Simulation summary

RuLiZn₂ [P4/mmm, no. 123] by r²SCAN+SOC (remark: doubtful) → ⟨vF⟩ 5.179 10⁵ m/s